First-principles data

- tetragonal zirconium oxide: GGA-PBEsol computed largest energy gap near the Fermi level 4.008 eV, computed ε(lowest unoccupied) − ε(highest occupied) 4.008 eV; vs lab value: band gap = 5.8 eV (tetragonal)